[r²SCAN+rVV10] perovskite BaTiO3 supercell of 8 formula units with 1 Ti replaced by Mg and 1 O removed, lowest arrangement found, stress-free, space group Cm (remark: not checked against measurements): maximum displacement of oxygen atoms from their ideal sites = 0.14 angstrom
[r²SCAN+rVV10] perovskite CaTiO3 with 2 K for Ca and 1 O vacancy in 8 formula units, lowest arrangement found, stress-free, space group Pm (remark: not checked against measurements): maximum displacement of oxygen atoms from their ideal sites = 0.47 angstrom